Q: What does PBEsol ΔSCF on r2SCAN+rVV10 geometries give for a Si atom (bonded to 4 O) of intact adsorbed Si(OEt)4 on clean Si(100)-p(2×2) with buckled dimers (0.85 nm⁻² coverage) (remark: its lab check passed, but had no case like this; at best metastable, as a reacted form is lower)?
A: The Si 2p3/2 XPS binding energy referred to the vacuum level of the surface before adsorption and calibrated to a single measured peak is 108.13 eV and the Si 2p3/2 binding energy shift relative to the substrate peak is 3.79 eV.

Q: What does HSE06 ΔSCF on r2SCAN+rVV10 geometries give for a surface Si atom (bonded to 3 O, and to Br of the adsorbate; 1.1 Å below the adsorbate-free surface's top heavy atom) beside reacted HfBr4 (split into Br3Hf (on O and Si) and Br (on Si)) on amorphous SiO$_2$ after drying, with 1.4 free OH/nm² and exposed, strained Si centers (0.69 nm⁻² coverage) (remark: its lab check passed, but had no case like this; one small patch, and a learned potential made the glass; the surface is metastable, as it has a lower form; other products may be lower)?
A: The Si 2p3/2 XPS binding energy referred to the vacuum level of the surface before adsorption and calibrated to a single measured peak is 108.51 eV and the Si 2p3/2 binding energy shift relative to the substrate peak is -0.34 eV.

Q: What does r2SCAN ΔSCF on r2SCAN+rVV10 geometries give for a surface Si atom (bonded to 3 Co and Si, and to S of the adsorbate; 0.1 Å above the adsorbate-free surface's top heavy atom; one of 2 alike) beside reacted COS (split into CO (on Co) and S (on Co and Si)) on clean CoSi$_2$(111) surface with Si–Co–Si trilayer termination (0.91 nm⁻² coverage) (remark: its lab check passed, but had no case like this; other products may be lower)?
A: The Si 2p3/2 core-electron binding energy (CEBE) from E$_F$ on a scale anchored to one measured line is 99.14 eV, the Si 2p3/2 binding energy shift relative to the substrate peak is -0.25 eV, the initial-state term of ΔE$_B$(Si 2p3/2) relative to the substrate line is -0.05 eV and the final-state relaxation term in BE(Si 2p3/2) − BE(substrate Si 2p3/2) is -0.20 eV.

Task: estimate the PBEsol ΔSCF on r2SCAN+rVV10 geometries result for a surface Si atom (bonded to 4 Ni and Si, and to C of the adsorbate; 0.2 Å above the adsorbate-free surface's top heavy atom) beside reacted AlEt3 (split into C4H10Al (on Ni) and C2H5 (on Si)) on bare (010) surface of NiSi (space group Pnma, b < a and b < c) (0.89 nm⁻² coverage) (remark: its lab check passed, but had no case like this; the thin slab distorts; the surface is metastable, as it has a lower form; other products may be lower).
Answer: Si 2p3/2 core-electron binding energy (CEBE) from E$_F$ on a scale anchored to one measured line 99.65 eV and Si 2p3/2 binding energy shift relative to the substrate peak -0.11 eV

Q: What does PBEsol ΔSCF on r2SCAN+rVV10 geometries give for a surface Si atom (bonded to H and 3 N; 2.2 Å below the adsorbate-free surface's top heavy atom) beside reacted SiHMe3 (split into C3H9Si (on N) and H (on Si)) on amorphous Si3N4 with 4.3 NH2 and 4.3 NH per nm² (coverage 0.86 per nm²) (remark: its lab check passed, but had no case like this; one small patch, and a learned potential made the glass; the surface is metastable, as it has a lower form; other products may be lower)?
A: The Si 2p3/2 XPS binding energy referred to the vacuum level of the surface before adsorption and calibrated to a single measured peak is 104.60 eV and the Si 2p3/2 binding energy shift relative to the substrate peak is -0.51 eV.